First-principles data

rhombohedral lithium niobate [R3c, #161], interstitial Ar atom by DD-RSH-CAM => distance from the Ar atom to its nearest neighbour, Li (charge +3) 2.17 Å